Formula  Case  Method  Remark  ¹⁷O quadrupolar coupling constant C_Q [MHz]
reduced-density amorphous InGaZnO4 (ρ = 5.53 g cm⁻³)  O atom (bonded to 1 Ga and 2 Zn; 2.78 Å from the defect) at an O vacancy (charge 0; the missing O was bonded to 1 In and 2 Ga; nearest metals Ga at 1.5 Å, In at 1.7 Å, Ga at 2.5 Å, Zn at 3.3 Å and In at 3.4 Å)  LAK on r2SCAN geometries  such values missed their lab check; a learned potential made the glass  4.71